Computed values

## hexagonal La2O3, complex of a vacant O site and substitutional Hf on the La site (Va_O–Hf_La), charge -3, spin 1, on the O site with 4 La at a mean 2.39 Å, about Cs symmetry, nucleus: La with 7 O at 2.36 to 2.79 Å, 3.69 Å from the atom with the most spin
PBEsol on HSE06 geometries results
remark: hardly checked against measurements for such a metal; the ground state is unsure; the orbital term is left out, and may be large; the isotropic part lacks core polarization
A_iso(¹³⁹La): 73.5 MHz
b(¹³⁹La) (A∥ = a_iso + 2b): 8.83 MHz